Computed values

MACE-MPA-0 (machine-learned potential) run on Zr2Fe8Si3Ge [Amm2, No. 38] finished: average volume per atom = 13 Å^3/atom
PBEsol run on Ca2ZnNAs [P2_1/m, No. 11], (010) slab, 5.7 Å thick finished: surface formation energy = 1.1 J m⁻²
PBEsol run on LaSF [P-6m2, No. 187], (11-20) slab, 4.1 Å thick finished: calculated smallest direct gap = 1.732 eV; vs expt.: bulk LaSF (tetragonal, PbFCl type, P4/nmm): optical gap = 3.0 eV (diffuse reflectance)
optPBE-vdW run on WTi2IrO8 [Cmm2, No. 35] finished: DOS near EF (about ±0.4 eV) = 0.248 states/eV per atom
PBEsol run on Ca2Ta2O7 [C2/m, No. 12], Zr_Ta, site fraction 1/6 finished: energy of substitution = 2.0 eV
PBEsol run on MoPt [Pmma], (110) surface, 7.0 Å film finished: surface formation energy = 3.1 J m⁻²
HISS run on Ti4Ru5Ga [P4/mmm, No. 123], Si_Ga, site fraction 1/4 finished: DOS near EF (about ±0.4 eV) = 0.136 states/eV per atom
PBEsol run on Mg3ZrCu4 [R-3m, No. 166] finished: average volume per atom = 16 Å^3/atom
PBEsol run on UIr2Ge2 [P4/nmm, No. 129], (100) slab, 4.1 Å thick (remark: not the ground state) finished: magnetization M = 0.3 μ_B/atom
HSE06 run on Ge2Si5C [Cm, No. 8], (010) slab, 7.3 Å thick finished: conduction band minimum below the vacuum level = 4.2 eV
r2SCAN+SOC run on Hf4AuZnC2 [P-6m2] (remark: doubtful: it includes the strain energy of another functional's geometry) finished: ΔHf = -0.7 eV per atom
PBEsol run on Au5Ag5Al2 [C2/m, No. 12], Hg_Al, site fraction 1/6 finished: DOS near EF (about ±0.4 eV) = 0.274 states/eV per atom
r²SCAN run on Cs2Ni3S4 [Fmmm, No. 69], (110) slab, 10.1 Å thick finished: VBM depth below vacuum = 3.6 eV
WC run on InGa4P4Sb [Imm2, No. 44] (remark: doubtful: it includes the strain energy of another functional's geometry) finished: ΔHf = -0.3 eV per atom
PET-OMAD-S (machine-learned potential) run on Ti2NbAl9 [C2/m, No. 12], Ga_Al (site 2 of 5), site fraction 1/27 finished: energy of substitution = -0.1 eV
r2SCAN+D3(BJ)-ATM+SOC run on Ti6WIr5 [Cmmm], (010) surface, 12.9 Å film finished: DOS near EF (about ±0.2 eV) = 0.564 states/eV per atom
HSE06+D3(BJ) run on TiHf2TaSe8 [P2/m] finished: DOS near EF (about ±0.4 eV) = 0.241 states/eV per atom
HSE06 run on InGaSe3 [Cc, No. 9], (010) slab, 17.9 Å thick finished: calculated smallest direct gap = 1.968 eV
r2SCAN+D3(BJ) run on Zr3VTe8 [R-3m, No. 166], sheet, 2-layer stack finished: cleavage energy Ecl = 0.4 J m⁻²
optPBE-vdW run on La4SnSbSe2 [P2/m] (remark: doubtful) finished: DOS near EF (about ±0.4 eV) = 0.391 states/eV per atom
PET-OMat-S (machine-learned potential) run on Ni2InSn3 [P4_2/mcm, No. 132] finished: ΔHf = -0.2 eV per atom
MVS run on WNi8 [I4/mmm, No. 139], (001) slab, 7.1 Å thick finished: workfunction = 4.9 eV
LDA run on ZrTi2Se6 [C2/m, No. 12], sheet, layer number N = 1 (remark: doubtful) finished: workfunction = 5.6 eV
HSE06 run on Na2CdSTe [P3m1, No. 156], Al_Cd, site fraction 1/9 finished: energy of substitution = 1.0 eV
TPSS run on Pb2TiSnO6 [I4mm] finished: ΔHf = -2.0 eV per atom
vdW-DF2 run on BaFeCoP2 [I-4m2] finished: DOS near EF (about ±0.4 eV) = 0.686 states/eV per atom
HSE06 run on SrMgPdGe2 [I-4m2, No. 119], Ag_Pd, site fraction 1/5 finished: energy of substitution = 0.9 eV
BEEF-vdW run on Li2AuSn2 [I4_1/amd, No. 141], (001) slab, 14.7 Å thick finished: DOS near EF (about ±0.2 eV) = 0.427 states/eV per atom
PBEsol run on Ca4Pt8Al5GaSi2 [Cmm2], far pair finished: DOS near EF (about ±0.4 eV) = 0.457 states/eV per atom, energy change ΔE on forming the pair from isolated defects = 0.003 eV
rMS-RPBEl run on HfPd3 [Pm-3m, No. 221], Ti_Hf, site fraction 1/8 (remark: doubtful: it includes the strain energy of another functional's geometry) finished: energy of substitution = 0.8 eV
PBEsol run on Fe8Pt [I4/mmm, No. 139] finished: magnetization M = 2.2 μ_B/atom
EAM (force field) run on Ni2AgAl3 [P3m1, No. 156] (remark: doubtful: it relaxed to a cell whose proportions differ from the given one's by over 8%) finished: second-order elastic constant C44 = 33.67 GPa, VRH Poisson's ratio = 0.339, polycrystalline longitudinal sound velocity = 5.219 km/s, polycrystalline shear wave velocity = 2.575 km/s, elastic Debye temperature θD = 348.8 K